DFT results

Crystal; Space group; Method; Result; experimental value
alpha-MnS; #225; PBE0; spin moment of Mn 4.43 μB; ordered moment 5 μB (α, for Mn, low temperature, neutron diffraction)
NbI5; #2; r²SCAN; cohesive energy 2.65 eV per atom; -